## Ba3YAl8 (R3m)
r²SCAN results
450 nm reflectance: 56 %
550 nm reflectance: 58 %
633 nm reflectance: 60 %
650 nm reflectance: 61 %

## tetragonal Ag6 Mg1 Sb1 (P4/mmm)
r²SCAN results
450 nm reflectance: 62 %
550 nm reflectance: 65 %
633 nm reflectance: 70 %
650 nm reflectance: 70 %